First-principles data

At the r²SCAN+rVV10 level, monoclinic BaBi2Sb in C2/m, no. 12 shows a DOS at EF with SOC of 0.44 per eV per atom. At the r2SCAN level, trigonal Ta4W5 in P-3m1, no. 164 shows a DOS at EF with SOC of 0.59 per eV per atom and a cohesive energy including spin-orbit coupling of 7.67 eV atom⁻¹.